Computed values

crystal & space group & functional & remark & formation energy from the elements [eV/atom] \\
\hline
BaIrO$_{2}$ & #63 & MACE-MPA-0 (machine-learned potential) & - & -1.62 \\
Mn$_{3}$Si$_{4}$ & #139 & DFT-HSE06 & doubtful: it includes the strain energy of another functional's geometry & 0.30 \\